Formula	Space group	Case	Method	Photon energy at which the absorption coefficient reaches 10 μm⁻¹ [eV]	Reflectance at 589 nm [%]	n(589 nm)	Extinction coefficient k at 589 nm	n(193 nm)	Extinction coefficient k at 193 nm
tetragonal ordered Sn0.625Ge0.375O	I4mm	in the Pb5Ge3O8 lattice	PBEsol	2.365	30.89	3.492	0.178	1.746	1.258